DFT results

SrAuSb (space group P-6m2) / HSE06 / calculated band gap: 0.00 eV
Hf₂S₂Te₄Zr (space group No. 12) / r2SCAN+D3(BJ) / calculated band gap: 0.00 eV
CuInSn (space group No. 129) / WC / calculated band gap: 0.00 eV
Li2TlPO4 (space group I-42m) / HSEsol / calculated band gap: 4.41 eV
Cd₃HgTe₆Zn₂ (space group No. 156), at 0.5 GPa / HSE06 / calculated band gap: 1.11 eV
Ge₂NiY (space group No. 166) / HSE12 / calculated band gap: 0.00 eV
litharge (OPb), +3% uniaxial strain along [001], other dimensions held / rMGGAC / calculated band gap: 1.58 eV; vs experiment: unstrained OPb (tetragonal, P4/nmm): band gap = 1.9 eV (indirect)
BaO₂Sn (space group No. 59), on the lattice of SrSnO2 / HSE06 / calculated band gap: 1.86 eV